LiIrCdH6 [F-43m, No. 216]
functional: r2SCAN meta-GGA
average atomic basin volume of lithium from Bader analysis: 3.8 Å3
average atomic basin volume of iridium from Bader analysis: 18.9 Å3
average atomic basin volume of cadmium from Bader analysis: 15.6 Å3
average atomic basin volume of hydrogen from Bader analysis: 6.7 Å3